Q: What does PBEsol ΔSCF on r²SCAN geometries give for a Ti–N defect pair (Ti_Hf–N_i) in m-hafnium dioxide (charge -1, on the O site with 3 Hf at 2.04 to 2.14 Å, atom: Ti with 7 O at 1.94 to 2.50 Å and 1 N at 1.98 Å, part of the defect) (remark: such values missed their lab check, which had only other elements)?
A: The ΔE_B(Ti 2p) relative to Ti_Hf (q = 0) is -0.97 eV.